DFT results

crystal & space group & case & functional & remark & surface energy [J/m²] \\
\hline
BaPbTe2 & R-3m & (10-11) surface & r2SCAN & - & 0.33 \\
trigonal silver iodide (AgI) & P$\bar{3}$m1 & (10$\bar{1}$0) surface plane & r2SCAN+rVV10 & perhaps lowered by a distortion & 0.21 \\
rhombohedral PtOsP$_8$F$_{24}$ & R3m & (11$\bar{2}$3) surface plane & r2SCAN+rVV10 & - & 0.11 \\
tetragonal titanium iron aluminum antimonide (Ti$_2$Fe$_4$AlSb) & P4/mmm & (100) surface plane, no spin & r2SCAN & may be polar & 2.63 \\
monoclinic beryllium sulfide (BeS) & Pc & (012) surface plane & r2SCAN & - & 0.64 \\
hexagonal intermetallic ZrGa$_2$ & P6$_3$/mmc & (11$\bar{2}$3) surface plane & r2SCAN & perhaps lowered by a distortion & 1.45 \\
trigonal manganese platinum iodide (Mn$_7$Pt$_2$I$_{14}$) & P$\bar{3}$ & (11$\bar{2}$1) surface plane & r2SCAN+U+rVV10 & perhaps lowered by a distortion & 0.24 \\
corundum-type Ti2O3 & R-3c & (0001) surface & PBEsol & - & 1.83 \\